With LDA on rescaled PBEsol geometries, we obtain for the open ledge with line direction [11-2] on the (111)-oriented surface of NiSi2 (CaF2-type, no reconstruction, step one layer high) (remark: the same calculation in r2SCAN+rVV10 missed its lab check; not converged with the slab's thickness or the k-mesh) a step energy ratio β/β_B (per unit length, B = close-packed step with a triangular microfacet) of 1.69.
Calculations on solid Ti(OCH2tBu)2(C6H6NO)2 (C6H6NO has SMILES [O-]Cc1ccccn1) (molecular crystal, space group Cc, Z = 2×2 in the conventional C-centred cell) with PBE0-D4//rev-vdW-DF2 (remark: the same calculation in rev-vdW-DF2 missed its lab check on differences between like compounds) yield a ΔE_sub (static, no vibrations) of 159.0 kJ/mol, a ΔH_sub(298 K) estimated as ΔE_static − 2RT of 154.1 kJ/mol and a van der Waals (D4) contribution to the static-lattice sublimation energy of 158.1 kJ/mol.
Calculations on the reaction IrCp(CO)2* → Ir(cyclo[CCHCHCHCH])(CO)2* + H* on Ir(111) precovered with 1.9 (Cp) per nm² (surface cell area 1.61 nm²) with r2SCAN+rVV10//rev-vdW-DF2 (remark: the same calculation in rev-vdW-DF2 missed its lab check on clean surfaces' barriers; the layer has a lower arrangement that the search missed) yield an apparent activation energy relative to the gas-phase reactant of -3.09 eV and a ΔE_TS relative to the clean surface (gas-phase reference for both) of 0.37 eV.
With binary-encounter-Bethe (BEB) theory on G0W0 levels//ωB97X-D3(BJ), we obtain for gaseous BH2(NMe3) (name: dihydrido(trimethylamine)boron) (remark: not checked against measurements) a total electron-impact ionization cross section at 50 eV of 14.3 Å², a total electron-impact ionization cross section at 70 eV of 14.8 Å², a total electron-impact ionization cross section at 100 eV of 14.2 Å², a total electron-impact ionization cross section at 200 eV of 11.1 Å², a total electron-impact ionization cross section at 500 eV of 6.40 Å² and a total electron-impact ionization cross section at 1000 eV of 3.86 Å².
Calculations on a free-standing (001) slab of monoclinic (P21/c) Hf0.5Zr0.5O2 with 6 cation layers (Hf and Zr planes in alternation, 2×1 cell, bare slab, 1 Be substituted for Hf and 1 O vacancy per 53 Å² cell, dopants in the next-to-surface cation layer of the pre-doping lower-vacuum-level face) with r2SCAN+rVV10 (remark: not checked against measurements) yield a Be solution energy with wurtzite BeO as the Be source and monoclinic HfO2 as the sink of 1.723 eV per Be and a vacuum-level shift on doping at the face where the level was initially higher minus that at the face where it was initially lower of -0.50 eV.
With DFT-r2SCAN, we obtain for chromium impurity at the (11-22)[1-100] symmetric tilt boundary in hexagonal close-packed ruthenium (solute swapped for a Ru atom 2.3 Å from the plane of the boundary, one per 0.95 nm² of boundary area) (remark: this method missed its lab check) a segregation energy relative to a substitutional site in bulk Ru (negative = favorable segregation) of -0.03 eV.
With LAK on r2SCAN geometries, we obtain for arsenic-doped CdTe (F-43m) with a dopant concentration of 4.5×10²⁰ atoms/cm³ (3.12% of the tellurium replaced) (ordered neutral dopants, r2SCAN+rVV10 lattice parameters of the pristine host, spin-orbit coupling neglected) (remark: the same calculation in HSE06 missed its lab check) a rigid-band blue shift of the absorption edge of the undoped host at the same hole density of 0.250 eV, an optical mass m_opt of the pristine host in the rigid-band approximation (RBA) at equivalent hole doping of 0.619 m_0 and an unscreened plasma energy of the undoped host in the rigid-band approximation at the same hole concentration of 1.00 eV.
Calculations on MgZnO2 (Pmc21) with Cl on 3.12% of the O sites (1.3×10²¹ cm⁻³) (ordered alloy, periodic array of neutral dopants, site beside 2 Mg and 2 Zn, at the undoped r2SCAN lattice, site symmetry m, no spin-orbit coupling) with DFT-r2SCAN (remark: the same calculation in HSE06 missed its lab check; another form is close in energy, and other methods may prefer it) yield a calculated energy gap change of the dopant-free host with an equal number of excess electrons in a homogeneous neutralizing background of -0.030 eV, an upward shift of the absorption onset energy (pristine host, same electron density, uniform neutralising background) of 1.085 eV, an optical effective mass for the same electron doping modelled by a uniform neutralising background instead of dopants of 0.505 m_0 and an intraband plasma frequency of the pure host at equal electron doping with a homogeneous neutralizing background of 1.90 eV.
Calculations on a surface Ti atom (bonded to 5 N, and to F of the adsorbate; 0.1 Å below the adsorbate-free surface's top heavy atom; one of 2 alike) beside intact adsorbed CH2F2 on clean TiN(100) (adsorption density 0.86 nm⁻²) with r2SCAN on r2SCAN+rVV10 geometries yield an atoms-in-molecules (AIM) charge on Ti in the ground state of 1.83 e and a Bader charge of Ti with the core hole (hole charge included) of 1.46 e.
With LAK with a full core hole on r2SCAN geometries, we obtain for an O atom (neighbours Zn at 1.91 Å (which has 3 O), In at 2.10 Å (5 O), In at 2.10 Å (4 O); 2.87 Å from the defect) at an O vacancy (charge 0; the missing O was bonded to 2 In, 1 Ga and 1 Zn; nearest metals Zn at 1.8 Å, Ga at 1.9 Å, In at 2.6 Å, In at 2.6 Å and Ga at 3.3 Å) in reduced-density amorphous InGaZnO4 (ρ = 4.75 g cm⁻³) (remark: such values missed their lab check; a learned potential made the glass) an O K-edge XAS onset shift vs. the same atom in the defect-free structure of -0.08 eV and a shift in the center of gravity of the O K-edge absorption relative to the same atom without the defect of 0.12 eV.
With r2SCAN with semicore states, we obtain for an O atom (bonded to 4 In at 2.08 to 2.25 Å) in amorphous InGaO_x (In/Ga = 2/1) (undefected host, quenched structure no. 4) (remark: such values missed their lab check; a learned potential made the glass) an oxygen-17 quadrupolar coupling C_Q of -1.40 MHz.
With PBEsol ΔSCF on r2SCAN+rVV10 geometries, we obtain for an O atom (bonded to Mo; accepting an H bond from S; one of 2 alike) of intact adsorbed MoO2Cl2 on zinc-blende ZnS(110) with mixed molecular and dissociated H2S, one per top Zn, one third as SH and H (adsorption density 0.82 nm⁻²) (remark: not checked against measurements; the surface is metastable, as it has a lower form; less sure, as electrons probably drifted into a level that the hole pulls down) a ΔBE(O 1s) vs. O bonded to Mo in MoO2Cl2(g) of -2.56 eV.
Calculations on a Zn atom (with a share of the trapped electrons; neighbours O at 1.96, 2.00 and 2.17 Å; nearest metal Ga at 2.47 Å; 1.97 Å from the defect) at an O vacancy (charge 0; the missing O was bonded to 1 Ga and 3 Zn; nearest metals Ga at 1.4 Å, Zn at 2.0 Å, Zn at 2.4 Å, Zn at 2.5 Å and Ga at 3.4 Å) in amorphous Ga-Zn oxide (Ga:Zn = 1:2) with HSE06 on r2SCAN geometries (remark: such values missed their lab check; a learned potential made the glass; includes a lasting rearrangement of the glass) yield a ⁶⁷Zn NQCC (C_Q) of 21.9 MHz and a quadrupolar asymmetry parameter η_Q of 0.58.
With r2SCAN with semicore states, we obtain for a Zn atom (bonded to 4 O at 1.94 to 2.01 Å) in amorphous In-Ga-Zn oxide (In:Ga:Zn = 2:1:1) (defect-free, quenched sample 8) (remark: such values missed their lab check; a learned potential made the glass) a ⁶⁷Zn NQCC (C_Q) of -10.5 MHz.
With transition-state theory on r2SCAN+rVV10, we obtain for the reaction TiCl4 → TiCl3* + Cl* (dissociative adsorption) on clean GaAs(110) (1.35 nm² surface cell) (remark: this method missed its lab check on barriers) a log10 of the surface reaction rate constant in s⁻¹, starting from the adsorbed state, at 100 °C of 10.4, a log10 of the surface reaction rate constant in s⁻¹, starting from the adsorbed state, at 200 °C of 10.9, a log10 of the surface reaction rate constant in s⁻¹, starting from the adsorbed state, at 300 °C of 11.2 and a log10 of the surface reaction rate constant in s⁻¹, starting from the adsorbed state, at 400 °C of 11.4.
Calculations on an O atom (neighbours Zn at 2.04 Å (which has 4 O), In at 2.11 Å (5 O), In at 2.18 Å (6 O)) in amorphous InZnO_x (In/Zn = 2/1) (non-defective cell, melt-quench realization 4, spectrum broadened by 1 eV, photon energies calibrated using the experimental ZnO peak) with r2SCAN with a full core hole (remark: such values missed their lab check; a learned potential made the glass) yield an O K-edge XANES peak energy (peak 5 of 5) of 544.0 eV.
Calculations on Y_Zr–Sc_Zr in baddeleyite (ZrO2) (charge -1, spin 1/2, about C1 symmetry, nucleus: O with 2 Zr at 2.05 to 2.12 Å and 1 Sc at 2.08 Å, 2.8 Å from the atom with the most spin) with r2SCAN on HSE06 geometries (remark: this charge is never the stable one; in a test radical the isotropic part was over 25% off the all-electron value) yield a ¹⁷O hyperfine coupling (A_xx + A_yy + A_zz)/3 of -12.9 MHz and an anisotropic ¹⁷O hyperfine coupling constant b (A∥ = a + 2b) of -10.9 MHz.
Calculations on a C atom (in C2H5S; bonded to 3 H and C) of reacted EtSH (split into C2H5S (on La) and H (on O)) on adsorbate-free hexagonal La2O3(0001) (adsorption density 0.83 nm⁻²) with HSE06 ΔSCF on r2SCAN+rVV10 geometries (remark: not checked against measurements; other products may be lower; a little less sure, as it converged slowly) yield a shift in carbon 1s binding energy from that of C bonded to 3 H and C in ethyl mercaptan vapor of -1.40 eV.
Calculations on a surface Hf atom (bonded to 7 O, and to F of the adsorbate; 4.5 Å below the adsorbate-free surface's top heavy atom) beside reacted F2 (split into 2 × F (on Hf)) on amorphous HfO2 with a surface fluorine density of 6.7 nm⁻² (adsorption density 0.84 nm⁻²) with r2SCAN on r2SCAN+rVV10 geometries (remark: one small patch, and a learned potential made the glass; the surface is metastable, as it has a lower form; other products may be lower) yield an atoms-in-molecules (AIM) charge on Hf in the ground state of 2.63 e and a Bader charge of Hf with the core hole (hole charge included) of 2.77 e.
Calculations on a single Ga atom adsorbed on W(100) with transition-state theory on PBEsol with r2SCAN+rVV10's prefactor (remark: the same calculation in r2SCAN+rVV10 missed its lab check on barriers) yield a single-path hopping rate in the second most favourable direction at 25 °C of 2.3e-14 s⁻¹, a single-path hopping rate in the second most favourable direction at 100 °C of 4.5e-09 s⁻¹, a single-path hopping rate in the second most favourable direction at 250 °C of 0.0049 s⁻¹ and a single-path hopping rate in the second most favourable direction at 400 °C of 11 s⁻¹.
With DFT-r2SCAN, we obtain for an O atom (bonded to 2 In and 1 Zn; 2.97 Å from the defect) at interstitial H (charge +1; as a hydroxyl; nearest metals Zn at 2.5 Å, In at 2.6 Å, In at 2.7 Å, Zn at 2.9 Å and In at 3.1 Å) in amorphous oxide with a metal composition of In:Ga:Zn = 2:1:2 (remark: such values missed their lab check; a learned potential made the glass) an oxygen-17 quadrupolar coupling C_Q of -5.95 MHz and a quadrupolar asymmetry parameter η_Q of 0.50.
Calculations on an ordered monolayer of the amine C18H39N (R-NH2 → RNH2*, R = octadecyl) on pristine Ta(110) with optB88-vdW on rev-vdW-DF2 geometries (remark: this kind of calculation missed its lab check) yield an optimal packing density among 3.72, 4.35 and 5.21 (lowest energy per molecule) of 3.72 molecules/nm².
With r2SCAN + transition-state theory, we obtain for interstitial H in amorphous In-Al-Zn-O with an In:Al:Zn atomic ratio of 3:1:2 (154-atom model no. 5) (remark: a learned potential made the glass; the activation energy is too high, to judge by measurements on In-Ga-Zn oxides) a log₁₀ D_q (cm² s⁻¹), q = +1, at 100 °C of -18.1, a log₁₀ D_q (cm² s⁻¹), q = +1, at 200 °C of -14.6, a log₁₀ D_q (cm² s⁻¹), q = +1, at 300 °C of -12.4 and a log₁₀ D_q (cm² s⁻¹), q = +1, at 400 °C of -10.9.
With HISS, we obtain for Zn_Si–Ga_Si in diamond cubic Si (spin-polarized, total moment 1 μB at charge state 0 and 0 μB at charge state -1) (remark: the carrier changes its orbital on the way; from an extrapolated curve; such barriers missed their lab check, and real ones can be far lower) a classical barrier for hole capture at charge state -1 (configuration-coordinate diagram) of 0.10 eV.
With PBEsol on r2SCAN+rVV10 geometries, we obtain for a freestanding Hf0.5Zr0.5O2 membrane with (010) faces and 6 cation layers, derived from the polar oIII polymorph (Pca2_1) (polarization along c, alternating Hf and Zr planes, 1 O replaced by NH per 27 Å² cell on each surface) (remark: not checked against measurements; the bare film is only metastable) a reaction energy relative to the bare film per O replaced by NH, with NH3 consumed and H2O released (negative if favorable) of 1.237 eV.
With harmonic transition-state theory on optB88-vdW//rev-vdW-DF2, we obtain for the formation of Al(CH3)2* and Cl* from Al(CH3)2Cl* on the Al/Sc-terminated Al3Sc(111) slab with N(CH3)2 preadsorbed at a surface density of 4.3 nm⁻² (surface cell area 1.16 nm²) (remark: the same calculation in rev-vdW-DF2 missed its lab check on clean surfaces' barriers; the barrier may be far too high, as the path may not begin at the reactant's lowest pose; the surface itself rearranges; the layer rearranges into a higher form than its reference, and a lower one may exist; a lower path, on which other bonds change too, may exist; any barrier to entering the layer is left out; may be too fast, as any rise to the separated fragments isn't counted) a log10 of the reactive sticking coefficient at 300 °C, neglecting site blocking by the layer of -7.1.
With RPBE on r2SCAN geometries, we obtain for a single interstitial Zn atom in a-Zr41Si11N48 (largest interstitial voids as initial sites, relaxed, arithmetic mean over sites) (remark: the same calculation in r2SCAN missed its lab check; a learned potential made the glass; the glass settled further at some sites; single hops understate the barrier to diffusion) a lowest hopping barrier (single jump) of 0.81 eV and a solution energy at the saddle point of the lowest-barrier hop, relative to bulk Zn of 1.58 eV.
With detailed balance with unit sticking on rev-vdW-DF2, we obtain for F(ads) on HfN(100), Hf/N-terminated (remark: this method missed its lab check on binding energies) a log10 k_des(200 °C) in s⁻¹ of -52.4, a log10 k_des(300 °C) in s⁻¹ of -40.7 and a log10 k_des(400 °C) in s⁻¹ of -32.5.
Calculations on Hf0.5Zr0.5O2 (Pca2₁) doped with Ce at 12.5% of the cation sublattice ((111) film, +2% biaxial strain, Hf14Zr14Ce4O64 SQS cell, homogeneous polarization switching via Pbcm with O crossing the cation planes) with HSE06 on r2SCAN+rVV10 geometries yield a calculated band gap (at the transition state) of 3.69 eV.
Calculations on HfS2, P-3m1 phase, with 2.08% of S replaced by Cl (6.2 × 10^20 cm^-3) (periodically doped bulk layered solid, neutral dopants, cell held at the pristine r2SCAN+rVV10 size and shape, no spin-orbit interaction) with LAK on r2SCAN+rVV10 geometries (remark: not checked against measurements) yield a M_rms·V_cell for dopant scattering of electrons (q = 1.00 Å⁻¹, states 0.00 eV from E_c) of 26 eV Å³.
Calculations on a substrate-free layer, 0.76 nm thick, parallel to the (111) plane of CoSi in P213, no. 198 (N-covered top face (3 atoms per nm², ordered), Co termination cut 0.71 Å above the next Si layer, opposite face unlike it, 12 atomic planes) with RPBE on rescaled r2SCAN geometries (remark: functionals differ widely on its moments) yield a DOS at E_F per conductor atom of 0.706 states/(eV atom).
Calculations on scission of surface-bound Zn(C2H5)2 into surface-bound Zn(C2H5) and C2H5 on Co(0001) with harmonic transition-state theory on rev-vdW-DF2 (remark: this method missed its lab check on barriers; it probably has a faster way to split; no saddle, as the path falls straight to the products; a reactant or product has no intact minimum) yield a log10(k_rev/s⁻¹) at 300 °C, per site at unit coverages of 2.1.